Computed values

| formula | space group | system | functional | result |
|---|---|---|---|---|
| Bi1 Sb1 Te3 | - | 2D form | GGA-PBE | CBM depth below vacuum 4.44 eV |
| tetragonal ordered In0.75Ga0.25S | I-42m | - | LDA | enthalpy of formation -0.59 eV/atom |